Simulation summary

Hf2ZrTiN4 (Pmm2) / optB86b-vdW / density of states within about 0.2 eV of the Fermi energy: 0.351 states/eV per atom
NbWSe2Te2 (P-6m2) / vdW-DF-cx / density of states within about 0.2 eV of the Fermi energy: 0.747 states/eV per atom
LaGaSiN (P4/nmm) / r²SCAN / density of states within about 0.2 eV of the Fermi energy: 0.352 states/eV per atom
In5PAs2Sb2 (C2/m), +4.5% [001]/[010] shear strain / HSE06 / density of states within about 0.2 eV of the Fermi energy: 0.373 states/eV per atom / strain-induced change in total energy: 4.156 meV atom⁻¹ / stress in shear: 1.218 GPa
1T-NbSe2 / HSE06+D3(BJ) / density of states within about 0.2 eV of the Fermi energy: 0.416 states/eV per atom / Fermi velocity averaged over the Fermi surface: 6.491 10⁵ m/s
TaIr2Cu (I4/mmm), +1.6% isotropic strain within the (001) plane / PBEsol / density of states within about 0.2 eV of the Fermi energy: 0.511 states/eV per atom / Fermi velocity averaged over the Fermi surface: 5.294 10⁵ m/s / strain-induced change in total energy: 4.846 meV atom⁻¹ / mean in-plane stress σ∥ (positive = tensile): 3.370 GPa
A15 V3Si (Pm-3n), under uniaxial strain of -2% in the [110] direction / HSE06 / density of states within about 0.2 eV of the Fermi energy: 0.846 states/eV per atom / strain-induced change in total energy: -2.371 meV atom⁻¹ / uniaxial tensile stress (negative in compression): -0.164 GPa
Ni7Al (I4/mmm), +1.5% isotropic strain within the (100) plane / SCAN / density of states within about 0.2 eV of the Fermi energy: 0.877 states/eV per atom / spin polarization ratio near the Fermi energy: -55.88 % / maximum local spin moment: 0.753 μ_B
Au3Mn2 (I4/mmm) / HSE12 (remark: not the ground state) / density of states within about 0.2 eV of the Fermi energy: 0.278 states/eV per atom / spin polarization ratio near the Fermi energy: -13.47 % / maximum local spin moment: 4.522 μ_B
TaTi2W3 (Amm2) / WC / density of states within about 0.2 eV of the Fermi energy: 1.273 states/eV per atom
NbTi3Si4 (Pm) / HSE06 / density of states within about 0.2 eV of the Fermi energy: 0.370 states/eV per atom
Sc2RuCo (P4/mmm) / PBEsol / density of states within about 0.2 eV of the Fermi energy: 0.529 states/eV per atom / Fermi velocity averaged over the Fermi surface: 4.738 10⁵ m/s / VRH shear modulus G: 64.36 GPa / polycrystalline Young's modulus (Hill): 168.1 GPa / c11: 260.7 GPa / c12: 81.84 GPa
Nb2V3Al (R-3m) / r²SCAN+SOC / density of states within about 0.2 eV of the Fermi energy: 0.998 states/eV per atom
MgCuNiAl (F-43m) / LDA / density of states within about 0.2 eV of the Fermi energy: 0.344 states/eV per atom / Fermi velocity averaged over the Fermi surface: 8.908 10⁵ m/s
B2PSb (C2/m) / r²SCAN / density of states within about 0.2 eV of the Fermi energy: 0.357 states/eV per atom / Fermi velocity averaged over the Fermi surface: 10.77 10⁵ m/s
PtCo3 (Pm-3m) / rSCAN / density of states within about 0.2 eV of the Fermi energy: 0.737 states/eV per atom / Fermi velocity averaged over the Fermi surface: 3.977 10⁵ m/s / spin polarization ratio near the Fermi energy: -73.56 % / maximum local spin moment: 2.045 μ_B